Calculated properties

a collision-limit estimate on r2SCAN-D4//PBE0-D3(BJ) gives the gas-phase reaction PbEt → Pb + Et (remark: not checked against measurements; spin-orbit coupling is treated only roughly) a log10 of an upper bound on the high-pressure rate constant in s⁻¹ (200 °C) of 4.1, a log10 of an upper bound on the high-pressure rate constant in s⁻¹ (300 °C) of 6.1 and a log10 of an upper bound on the high-pressure rate constant in s⁻¹ (400 °C) of 7.6.